First-principles data

PBEsol with a finer k-mesh on r2SCAN+rVV10 geometries predicts that the Pd/o-Hf₀.₅Zr₀.₅O₂/Pd stack in short circuit ((001)-oriented Pca2_1 film, (110)-oriented metal) (8 cation layers, ordered cation arrangement, fcc palladium pseudomorphic to the film, single ferroelectric domain, abrupt junctions, P relative to centrosymmetric cubic fluorite) (remark: the same calculation in HSE06 missed its lab check; an electrode reconstructed) has an electron SBH at the interface on the tail side of the polarization vector of 2.21 eV, an electron injection barrier at the electrode to which the polarization points of 2.70 eV, a hole Schottky barrier height with polarization pointing away from the interface of 1.83 eV and a φBp at the interface where P points from the film into the electrode of 1.33 eV.

r2SCAN predicts that an In atom (with a share of the trapped electrons; neighbours O at 2.10, 2.15, 2.19, 2.33 and 2.60 Å; nearest metal In at 3.10 Å; 1.85 Å from the defect) at an O vacancy (charge 0; the missing O was bonded to 3 In; nearest metals In at 1.7 Å, In at 1.8 Å, In at 2.1 Å, In at 3.5 Å and In at 3.8 Å) in amorphous In-Zn-O with In:Zn = 5:1 (remark: not checked against measurements; a learned potential made the glass; it may ionize in a larger cell; with the core hole its sign may differ) has an initial-state contribution to the In 1s binding energy shift from the average over In atoms in the defect-free film of 0.36 eV and an In 1s BE shift (initial state only, same atom, defective minus pristine) of 0.45 eV.

DD-r2SCAN gives the vacancy–Ca complex (VGa–CaGa) in beta-gallium(III) oxide (space group No. 12) (Ga sites with 4 O ligands, mean bond length 1.84 Å, and 6 O ligands, mean bond length 2.00 Å, net spin moment 0 μB when the charge is -2 and 1 μB when it is -3, metastable geometry at charge -2) (remark: one charge is never the lowest (negative U); may be a broken-symmetry spin state; the pair isn't bound at some charges; an unsure charge correction; the host also self-traps holes; such values missed their lab check) a FWHM at 0 K of the luminescence from hole capture by a centre of charge -3 of 0.56 eV.

optB86b-vdW on r2SCAN geometries predicts that Re diffusion via vacancies in vanadium aluminum carbide (space group No. 194) (substitutional on the Al site, paired with V_Al) (remark: not checked against measurements; activation energies built on it missed their lab check) has a migration energy in the (001) plane of 1.33 eV and a peak energy of the highest impurity–vacancy exchange step, measured from the most strongly bound impurity–vacancy pair of 1.33 eV.

r2SCAN+rVV10 gives the band of the C-C stretch of CH2 bonded to C and Si (mixed with the rock of CH3 bonded to C; the higher in wavenumber of 2 such; one mode per cell) at the reacting site after the step N-H* + Si(nPr)Cl3 → N-Si(nPr)Cl2* + HCl on β-Si₃N₄(0001) surface terminated with 6.0 NH₂ and 6.0 NH per nm² (supercell cross-section 1.5 nm²) (remark: not checked against measurements; the product may have lower forms) an IR intensity per cell with the field normal to the surface of 0.0 km/mol.

r2SCAN with half a core hole gives an O atom (neighbours Zn at 1.92 Å (which has 4 O), Ga at 1.95 Å (4 O), In at 2.19 Å (5 O), In at 2.46 Å (6 O); 2.85 Å from the defect) at an O vacancy (charge 0; the missing O was bonded to 1 In and 2 Ga; nearest metals Ga at 1.6 Å, In at 1.7 Å, Ga at 2.2 Å, Zn at 2.9 Å and In at 3.1 Å) in amorphous In-Ga-Zn oxide (In:Ga:Zn = 2:3:1) (remark: such values missed their lab check; a learned potential made the glass) an O K-edge NEXAFS onset shift referenced to the same atom without the defect of -0.08 eV and a shift of the intensity-weighted mean energy of the O K-edge absorption vs. the same atom with the defect absent of 0.02 eV.

r2SCAN predicts that a Ga atom (bonded to 6 O; 3.87 Å from the defect) at interstitial H (charge -1; as H on metal; nearest metals Ga at 1.5 Å, In at 2.3 Å, Ga at 3.2 Å, In at 3.3 Å and Ga at 3.3 Å) in amorphous In-Ga-O with In:Ga = 1:1 (remark: such values missed their lab check; a learned potential made the glass; usually not the lowest form at this charge) has a ⁷¹Ga C_Q of 6.1 MHz and an EFG asymmetry parameter η of 0.65.

LAK ΔSCF on r2SCAN geometries predicts that a random atom in amorphous In-Ga-O with In:Ga = 1:2 (non-defective) (remark: not checked against measurements; a learned potential made the glass) has a mean O 1s core-level binding-energy shift over 64 sites (relative to the O mean in the defect-free film) of -0.02 eV, an O 1s core-level binding energy shift relative to the O average in the defect-free film (minimum over 64 sites) of -0.88 eV, an Eb(O 1s, highest of 64 sites) − Eb(O 1s, defect-free film mean) of 1.14 eV, a 1σ spread of the O 1s core-level binding-energy shift over 64 sites of 0.45 eV, an avg. ΔBE(O 1s) (12 sites bonded to 3 Ga, vs. mean O BE of the defect-free film) of 0.33 eV and a ΔEB(O 1s) averaged over the 16 sites with a first coordination shell of 2 In and 1 Ga, measured from the mean O value in the film without defects of -0.22 eV.